Calculated properties

Crystal & Space group & Case & Method & Remark & E_surf [J/m²] \\
\hline
(001)-oriented Zr₃Te₂ surface & I4/mmm, #139 & - & r2SCAN+rVV10 & - & 0.23 \\
(112)-oriented YPt₅Si surface & P4/mmm, #123 & - & r2SCAN & - & 1.73 \\
(101̄0)-oriented hexagonal Ti₅Si₃ surface & - & - & r2SCAN & - & 2.28 \\
(010)-oriented Cu₂SnTeS₂ surface & Cmc2₁, #36 & - & r2SCAN & - & 0.29 \\
CaMg15Te8S8 & C2 & (22-1) surface & r2SCAN & - & 0.49 \\
(130)-oriented Bi₃GeS₆ surface & Cmc2₁, #36 & - & r2SCAN+rVV10 & perhaps lowered by a distortion & 0.26 \\
(001)-oriented alpha-Sr₂Cu(BO₃)₂ surface & - & - & r2SCAN+U & - & 0.79 \\
BaPd3Ag2 & P6/mmm & (10-10) surface & r2SCAN & - & 1.08 \\
HfSe2S & P21/m & (10-3) surface & r2SCAN+rVV10 & perhaps lowered by a distortion & 0.28 \\
K2Zn3Te4 & Ibam & (001) surface & r2SCAN+rVV10 & - & 0.29 \\
(401̄)-oriented ordered Ga₁.₅Al₀.₅O₃ surface & Cm, #8 & - & r2SCAN & - & 1.22 \\
GdHfRh2 & P4/mmm & (102) surface & r2SCAN & - & 1.46 \\